r²SCAN+rVV10 predicts that the reaction Hf(NMe2)4 → HfC8H24N4(H)* (in which the surface's O-H bond parts, with what it took from the surface in brackets; Hf(NMe2)4 = tetrakis(dimethylamido)hafnium) at a full inhibitor layer of hexamethyldisilazane (bound by SiMe3(NHSiMe3) + H* → SiC3H9* + SiC3H11N; 2.5 per nm²) on amorphous HfO2 with 6.7 OH per nm² (1.19 nm² cell) (remark: one patch of a glass that a learned potential made) has a d(N–H) of the reacting pair at the TS of 1.32 Å and a d(O–H) of the reacting pair at the TS of 1.21 Å.